Within PBE, NaLiTaNbO6 (space group C2) (remark: doubtful: the cell and its end members may not have kept one structure) is found to have a mixing enthalpy with respect to C2 Li2TaNbO6 and C2 Na2TaNbO6 of -3.284 meV/atom.